DFT-r2SCAN gives Ni3Al4O9 (C2/m) a highest magnetic moment on any atom of 1.60 Bohr magnetons, a magnetization of 0.00 T and a FM stabilisation energy against the most favourable competing order of -109 meV per magnetic atom.
DFT-r2SCAN predicts that Co5Pt4 (Cmcm, orthorhombic) has a highest magnetic moment on any atom of 2.17 Bohr magnetons, a magnetization of 1.14 T, an absolute spin polarisation at the Fermi level of 54 % and a FM stabilisation energy against the most favourable competing order of 48 meV per magnetic atom.
r2SCAN+U predicts that Fe11O12 (P-1, triclinic) has a highest magnetic moment on any atom of 3.88 Bohr magnetons, a magnetization of 0.00 T and a FM stabilisation energy against the most favourable competing order of -52 meV per magnetic atom.
DFT-r2SCAN predicts that ZrMnGe (P4/nmm) has a highest magnetic moment on any atom of 3.66 Bohr magnetons, a magnetization of 0.79 T, an absolute spin polarisation at the Fermi level of 6 % and a FM stabilisation energy against the most favourable competing order of 11 meV per magnetic atom.
r2SCAN+U predicts that Ba3O32P8V4Zn (P1, triclinic) has a highest magnetic moment on any atom of 0.81 Bohr magnetons, a magnetization of 0.00 T and a FM stabilisation energy against the most favourable competing order of -1 meV per magnetic atom.
DFT-r2SCAN predicts that FeN3Ta2 (P63/mmc, hexagonal) has a highest magnetic moment on any atom of 3.60 Bohr magnetons, a magnetization of 0.00 T, an absolute spin polarisation at the Fermi level of 0.00 % and a FM stabilisation energy against the most favourable competing order of -41 meV per magnetic atom.
r2SCAN+U+rVV10 predicts that CrF6Na (Pnma, orthorhombic) (remark: the magnetic order is undecided) has a highest magnetic moment on any atom of 0.85 Bohr magnetons, a magnetization of 0.12 T and a FM stabilisation energy against the most favourable competing order of 0.0 meV per magnetic atom.
DFT-r2SCAN gives N19Nb18 (C2, monoclinic) (remark: the magnetic order is undecided) a highest magnetic moment on any atom of 0.11 Bohr magnetons, a magnetization of 0.02 T and an absolute spin polarisation at the Fermi level of 37 %.
DFT-r2SCAN gives CoNi2OsRh2Pt3 (I4mm) (remark: the magnetic order is undecided) a highest magnetic moment on any atom of 2.22 Bohr magnetons, a magnetization of 0.00 T, an absolute spin polarisation at the Fermi level of 0.00 % and a FM stabilisation energy against the most favourable competing order of -2 meV per magnetic atom.
r2SCAN+U predicts that FeK8O16W3 (P2/m, monoclinic) has a highest magnetic moment on any atom of 1.44 Bohr magnetons, a magnetization of 0.00 T and a FM stabilisation energy against the most favourable competing order of -2 meV per magnetic atom.
r2SCAN+U predicts that As7ClCu3LiO32Sr8 (P1, triclinic) has a highest magnetic moment on any atom of 0.70 Bohr magnetons, a magnetization of 0.00 T and a FM stabilisation energy against the most favourable competing order of -9.2 meV per magnetic atom.
DFT-r2SCAN gives O4SiV2 (Imma, orthorhombic) (remark: the magnetic order is undecided) a highest magnetic moment on any atom of 2.11 Bohr magnetons, a magnetization of 0.00 T and a FM stabilisation energy against the most favourable competing order of -392 meV per magnetic atom.
DFT-r2SCAN predicts that Cu11EuO16P3Si (Cm, monoclinic) (remark: the magnetic order is undecided) has a highest magnetic moment on any atom of 6.59 Bohr magnetons, a magnetization of 0.20 T and a FM stabilisation energy against the most favourable competing order of -1 meV per magnetic atom.
DFT-r2SCAN predicts that Cr7Se12 (C2/m, monoclinic) (remark: the magnetic order is undecided) has a highest magnetic moment on any atom of 2.90 Bohr magnetons, a magnetization of 0.40 T, an absolute spin polarisation at the Fermi level of 68 % and a FM stabilisation energy against the most favourable competing order of -3 meV per magnetic atom.
DFT-r2SCAN predicts that B4Mn3Pt (Pmmm, orthorhombic) has a highest magnetic moment on any atom of 3.15 Bohr magnetons, a magnetization of 0.00 T, an absolute spin polarisation at the Fermi level of 0.00 % and a FM stabilisation energy against the most favourable competing order of -83 meV per magnetic atom.
DFT-r2SCAN gives Co13GeN3Zn2 (C2/m, monoclinic) (remark: the magnetic order is undecided) a highest magnetic moment on any atom of 2.22 Bohr magnetons, a magnetization of 0.95 T, an absolute spin polarisation at the Fermi level of 38 % and a FM stabilisation energy against the most favourable competing order of 3 meV per magnetic atom.
r2SCAN+rVV10 gives graţianite (Bi2MnS4) a highest magnetic moment on any atom of 4.33 Bohr magnetons, a magnetization of 0.00 T and a FM stabilisation energy against the most favourable competing order of -16 meV per magnetic atom.
DFT-r2SCAN gives AgTiV4 (P4/nmm, tetragonal) a highest magnetic moment on any atom of 0.83 Bohr magnetons, a magnetization of 0.00 T, an absolute spin polarisation at the Fermi level of 0.00 % and a FM stabilisation energy against the most favourable competing order of -13 meV per magnetic atom.
DFT-r2SCAN predicts that Ir2MnW (Pmma, orthorhombic) has a highest magnetic moment on any atom of 3.56 Bohr magnetons, a magnetization of 0.00 T, an absolute spin polarisation at the Fermi level of 0.00 % and a FM stabilisation energy against the most favourable competing order of -200 meV per magnetic atom.
HSE06+D3 gives BiO9Ru3 (R-3, rhombohedral) a highest magnetic moment on any atom of 1.49 Bohr magnetons, a magnetization of 0.00 T and a FM stabilisation energy against the most favourable competing order of -194 meV per magnetic atom.
DFT-r2SCAN gives gersdorffite (AsNiS) (P213, cubic) (remark: the magnetic order is undecided) a highest magnetic moment on any atom of 0.51 Bohr magnetons, a magnetization of 0.14 T, an absolute spin polarisation at the Fermi level of 48 % and a FM stabilisation energy against the most favourable competing order of 1 meV per magnetic atom.
DFT-r2SCAN predicts that infinite-layer BaFeO2 has a highest magnetic moment on any atom of 3.32 Bohr magnetons, a magnetization of 0.00 T, an absolute spin polarisation at the Fermi level of 0.00 % and a FM stabilisation energy against the most favourable competing order of -119 meV per magnetic atom.
DFT-r2SCAN predicts that Al15O24W (R32, rhombohedral) has a highest magnetic moment on any atom of 0.78 Bohr magnetons, a magnetization of 0.00 T and a FM stabilisation energy against the most favourable competing order of -284 meV per magnetic atom.
DFT-r2SCAN gives Heusler Ru2SiV (remark: the magnetic order is undecided) a highest magnetic moment on any atom of 0.94 Bohr magnetons, a magnetization of 0.00 T, an absolute spin polarisation at the Fermi level of 0.00 % and a FM stabilisation energy against the most favourable competing order of -3 meV per magnetic atom.